First-principles data

crystal & space group & case & method & remark & result & experimental value \\
\hline
CaAuBi & Cmc2$_{1}$, no. 36 & substitutional Mg on the Au site, substitution level 1/8 & r²SCAN & - & mean distance from the doped site to its 7 nearest neighbours 3.118 Å & - \\
BaCu$_{3}$S$_{3}$ & Pm$\bar{3}$n, no. 223 & - & vdW-DF-C09 & - & density of states within about 0.4 eV of the Fermi level 0.320 states/eV per atom & - \\
BaSr$_{3}$Pd(100) slab & I4mm, no. 107 & 12.1-Å-thick slab & GGA-PBEsol & - & density of states within about 0.2 eV of the Fermi level 0.670 states/eV per atom & - \\
B2 CsH(110) slab & - & 13.1-Å-thick slab & HSE & - & theoretical smallest direct gap 3.481 eV & CsH (Fm-3m): band gap = 4.4 eV (at zero pressure) \\
MgV4O10 & P-1 & - & HSE & - & theoretical gap between filled and empty levels 2.554 eV; largest spin moment on one atom 0.993 μB & - \\
Hf$_{2}$CSe & R3m, no. 160 & - & GGA-PBEsol & - & bulk modulus 175 GPa & - \\
Ti$_{5}$PtZn$_{2}$(100) slab & I4/mmm, no. 139 & 9.5-Å-thick slab & HSE & - & density of states within about 0.2 eV of the Fermi level 0.857 states/eV per atom & - \\
ZnO(11$\bar{2}$0) slab & R3m, no. 160 & 8.1-Å-thick slab & PET-MAD-S 1.6 (machine-learned potential) & - & surface energy 1.18 J/m2 & - \\
SnGe$_{3}$Si$_{3}$C & Pm, no. 6 & - & GGA-PBEsol & - & energy of mixing from Ge4Si3C and Sn4Si3C in the R3m structure -19.67 meV/atom & - \\
Mg5SSe4 & Immm & - & PET-OMat-S (machine-learned potential) & - & lowest optical phonon at the zone centre (negative if imaginary) 86.79 cm⁻¹ & - \\
TaW & R3, no. 146 & - & HSE & doubtful: it includes the strain energy of another functional's geometry & energy of mixing from Ta and W in the Pm-3n structure 4.654 meV/atom & - \\
Cd$_{2}$OS(010) slab & Cm, no. 8 & 7.7-Å-thick slab & r²SCAN & - & electron affinity 4.53 eV & - \\
TiPd$_{2}$ & I4/mmm, no. 139 & substitutional Sn on the Pd site, substitution level 1/18 & GGA-PBEsol & - & substitution energy -0.52 eV & - \\
CoNi$_{5}$ & Cmmm, no. 65 & - & EAM (force field) & without LO-TO splitting & highest zone-center phonon 324 cm-1 & - \\
SbSe11Cl6 & Cm & far pair & optB88-vdW & doubtful: it includes the strain energy of another functional's geometry & interaction energy of the pair (negative for attraction) -0.405 eV & - \\
Ru$_{2}$PtNi(11$\bar{2}$0) slab & R3m, no. 160 & 5.3-Å-thick slab & r²SCAN & - & work function 4.77 eV & - \\
K2PtC6N6 & P-31m & Al substituting for C, 1 in 18 & HSE & - & mean distance from the doped site to its nearest neighbour 1.742 Å; change in volume per atom 1.817 % & - \\
CaAuBi2 & P4/nmm & (101) surface, 12.6 Å film & LDA & - & work function 4.25 eV & - \\
VRh2Ga & I4/mmm & (100) surface, 5.9 Å film & SOGGA & - & work function 4.48 eV & - \\
PtAuBi$_{2}$ & R$\bar{3}$m, no. 166 & - & WC & - & density of states within about 0.2 eV of the Fermi level 0.452 states/eV per atom; mean Fermi velocity 9.043 10⁵ m/s & - \\
Ag$_{2}$CuSnTe$_{4}$(100) slab & I$\bar{4}$2m, no. 121 & 15.3-Å-thick slab & LDA & - & work function 4.90 eV & - \\
In$_{2}$Te$_{5}$ & C2/m, no. 12 & isolated sheet, number of layers: 3 & HSE06+D3 & - & theoretical smallest direct gap 1.817 eV & - \\
SrPdNiSb$_{2}$ & P4/nmm, no. 129 & - & r²SCAN & - & formation energy -0.69 eV/atom & - \\
Ca$_{2}$Ni$_{3}$ZnSi$_{4}$ & P$\bar{4}$m2, no. 115 & neutral vacancy on the Si sublattice (site 2 of 3), 30-atom supercell & r²SCAN & - & density of states within about 0.4 eV of the Fermi level 0.471 states/eV per atom & - \\
Ta$_{3}$W$_{3}$C$_{2}$N$_{4}$ & P3m1, no. 156 & neutral vacancy on the Ta sublattice (site 1 of 3), vs. pure elements, 48 atoms/cell & GGA-PBEsol & - & formation energy 3.21 eV & - \\
ZnIn$_{2}$S$_{4}$ & - & substitutional Cd on the In site (4-fold site) in a sheet, substitution level 1/8 & HSE & - & theoretical gap between filled and empty levels 0.000 eV & - \\
ZrCu$_{6}$Ga$_{6}$ & C2/m, no. 12 & - & GGA-PBEsol & - & density of states within about 0.4 eV of the Fermi level 0.262 states/eV per atom & - \\
Mg$_{4}$IrRhSn$_{2}$ & P$\bar{6}$m2, no. 187 & substitutional Co on the Rh site, substitution level 1/4 & HSEsol & - & density of states within about 0.4 eV of the Fermi level 0.335 states/eV per atom & - \\
In6P5As & C2 & neutral In vacancy (site 2 of 3), 36-atom cell, from the pure elements & GGA-PBEsol & doubtful & formation energy 3.84 eV & - \\
Y4CNS2 & P-3m1 & neutral C-on-S antisite, 32-atom cell, from the pure elements & GGA-PBEsol & doubtful & formation energy 5.31 eV & - \\
MnHfF$_{6}$(10$\bar{1}$0) slab & R$\bar{3}$, no. 148 & 6.7-Å-thick slab & PBEsol+U & - & ionization potential 7.83 eV & - \\
Co2NiB & C2 & - & HISS & - & density of states within about 0.4 eV of the Fermi level 0.163 states/eV per atom; spin polarisation near the Fermi level 19.69 %; largest spin moment on one atom 2.117 μB & - \\